First-principles data

* Hf3NbCN2 in I4mm, #107, substitutional O impurity at the C site, 1 in 5: r²SCAN (remark: doubtful) energy of substitution -2.43 eV
* SrCuF4 in I4/mcm: B1WC computed energy separation between the highest filled and lowest empty states 4.116 eV, max. atomic spin moment m_s 0.766 μB
* Cs2Sb2Al2O7 in P-3m1, #164, (10-10)-oriented surface, 9.9 Å film: r²SCAN E_vac − E_VBM 3.79 eV
* TlHBr2 in I4/mcm, #140, (100)-oriented surface, 7.3 Å film: r²SCAN E_vac − E_CBM 3.07 eV
* Li2SnI4 in P-1, #2: HSE06 computed largest eigenvalue gap in the neighborhood of the Fermi level 2.517 eV, computed energy separation between the highest filled and lowest empty states 2.517 eV
* Mg3Rh3In in R-3m, #166, substitutional Ir impurity at the Rh site, 1 in 12: HSE12 density of states within about 0.4 eV of the Fermi energy 0.201 states/eV per atom
* Mg8YZn4 in C2/m: HISS density of states within about 0.4 eV of the Fermi energy 0.269 states/eV per atom
* Ti2TaMoC3 in P-1: HSE06 computed band-gap energy 0.00 eV
* Cu2ZnGeTe4 in I-42m, #121, substitutional Pt impurity at the Cu site, 1 in 10: r²SCAN energy of substitution 0.63 eV
* chalcopyrite ZGP in I-42d, #122: PBEsol elastic stiffness c44 66.07 GPa, ν_H 0.245, longitudinal acoustic velocity (polycrystalline average) 6.000 km s⁻¹, polycrystalline shear wave velocity 3.489 km s⁻¹, Debye temperature (elastic) 426.7 K; vs measured: Debye temperature 428 K (tetragonal, single crystal)
* MgBeSe2 in Cm, #8, (010)-oriented surface, 5.8 Å film: HSE06 E_surf 0.45 J m⁻²
* TaVIr2Ge2 in Pm, #6, neutral antisite Ir on the Ta sublattice (site 2 of 4), 48-atom cell, from the pure elements: SevenNet-l3i5 (machine-learned potential) E_form 2.13 eV